Computed values

| formula | space group | system | method | remark | result |
|---|---|---|---|---|---|
| bismuth zirconium oxide Bi2ZrO5 | Pnma | interstitial Al atom (Al_i) | a hydrogen-like model (on r2SCAN's band mass) | a hydrogen-like estimate | defect's donor level, below the conduction-band bottom 0.00 eV; defect's deepest level, from the nearer band edge 0.01 eV |
| SrCd | Pm-3m | (110) surface | r²SCAN | - | work function 2.85 eV |
| Ba3OTe2 | P4/nmm | - | r2SCAN+rVV10 | - | formation energy -2.21 eV/atom |
| Cu2GeO3 | Cc | substitutional Sc on the Ge site (Sc_Ge) | the study of a defect (r2SCAN, along one configuration coordinate) | - | width of the defect's emission band at half its height, at 300 K 0.28 eV; defect's Huang-Rhys factor 4.5 |
| M'-YTaO4(11-1) slab | P2/c | - | r²SCAN | - | surface energy 0.97 J/m2 |
| HfCoZn | Cmcm | - | r²SCAN | - | formation energy -0.31 eV/atom |
| Te6O11Cl2 | Cmcm | - | HSE | - | calculated least direct gap 4.20 eV; calculated band gap with spin-orbit coupling 4.03 eV |
| rubidium yttrium selenide RbYSe2 | R-3m | - | HSE | - | calculated least direct gap 3.62 eV |
| příbramite (CuSbSe2) | - | - | r2SCAN+rVV10 | - | exfoliation energy 45.1 meV/Å²; exfoliation energy without the dispersion term 26.1 meV/Å² |
| gallium arsenide GaAs | - | - | an optimally tuned hybrid (PBE-based) | - | tuned share of exact exchange at short range 25.2 %; spread of the Wannier function that it's tuned on 3.46 Å² |
| BaFeTeO6 | C2 | - | r2SCANh | - | volume 14.7 Å³/atom |
| strontium gallium telluride SrGa2Te4 | Cccm | - | HSE | - | formation energy -0.89 eV/atom |